r2SCAN+SOC predicts that a substitutional germanium impurity at the antimony site (GeSb) in ordered Cs$_{0.5}$Na$_{0.5}$CdSb [P-3m1, trigonal] (1 of 8 replaced) has an electronic DOS in a window of about ±0.4 eV centered on the Fermi energy of 0.270 states/eV per atom.
LDA predicts that a neutral germanium-site vacancy (VGe) in CoGeTe [Pbca, orthorhombic] (24-atom supercell, referenced to the pure elements) (remark: doubtful: it includes the strain energy of another functional's geometry) has an energy of formation of 3.13 eV.
HSE06 gives a substitutional arsenic impurity at the germanium site (AsGe) (site 2 of 3) in Sn$_3$Si$_4$Ge$_7$ [R3, rhombohedral] (1 of 14 replaced) a calculated max. energy gap near E$_F$ of 0.652 eV and a calculated energy gap between occupied and unoccupied states of 0.000 eV.
HISS predicts that NiPdCo (100) [C2/m, monoclinic] (d$_{slab}$ = 21.3 Å) has a work function Φ of 4.36 eV.
r2SCAN+D3(BJ)-ATM predicts that SnAuSc [P6$_3$mc, hexagonal] has an electronic DOS in a window of about ±0.2 eV centered on the Fermi energy of 0.224 states/eV per atom.
rMS-RPBEl gives a neutral silicon-site vacancy (VSi) in InLa$_2$Si$_2$ [P4/mbm, tetragonal] (30-atom supercell, referenced to the pure elements) (remark: doubtful: it includes the strain energy of another functional's geometry) an energy of formation of 1.18 eV.
PBEsol predicts that a neutral N vacancy (next to 2 Ga and 4 Sc) in Sc3GaN4 [C2/m] (32-atom cell, from the pure elements) has an energy of formation of 2.80 eV.
PBEsol gives a (110) film of HfO2 (about 11 Å thick, with Se for the outermost O) a calculated band-gap energy of 0.00 eV.
vdW-DF-cx gives Ga$_2$GeSe [I-42d, tetragonal] an orientationally averaged effective hole mass (harmonic average) of 0.066 m0.
HSE06 gives In$_4$MgCa$_3$ (110) [P4/mmm, tetragonal] (d$_{slab}$ = 5.3 Å) (remark: doubtful: the cells may differ in a second way, such as a distortion that only some of them made, so their differences needn't come from the stated change) a work function Φ of 3.10 eV.
r2SCAN-L gives a neutral W-on-Ru antisite (next to 2 Mo, 8 Ru and 2 W) in WMo3Ru12 [P-6m2] (48-atom cell, from the pure elements) (remark: doubtful: it includes the strain energy of another functional's geometry) an energy of formation of 0.65 eV.
PET-OMat-S (machine-learned potential) predicts that NbAu [P4/mmm] has a formation energy from the elements of -0.13 eV atom⁻¹.
AM05 predicts that a neutral Cu-on-Lu antisite in LuCu2O4 [I41/a] (28-atom cell) has an electronic DOS in a window of about ±0.4 eV centered on the Fermi energy of 0.423 states/eV per atom, a spin polarization around the Fermi energy of 4.65 %, a total magnetization of the cell of 0.813 μ_B and a largest on-site spin moment of 0.163 μ_B.
PBEsol+U gives OsCrTlO$_6$ (11-20) [P312, trigonal] (d$_{slab}$ = 10.2 Å) a largest on-site spin moment of 2.550 μ_B.
r²SCAN gives Al$_3$Rh$_2$Fe (110) [P4/mmm, tetragonal] (d$_{slab}$ = 6.2 Å) an electronic DOS in a window of about ±0.2 eV centered on the Fermi energy of 0.503 states/eV per atom, a spin polarization around the Fermi energy of -30.83 % and a largest on-site spin moment of 2.625 μ_B.
LDA predicts that the (100) surface of BiInSe3 [Pnma] (9.8 Å film) has an EA of 5.28 eV.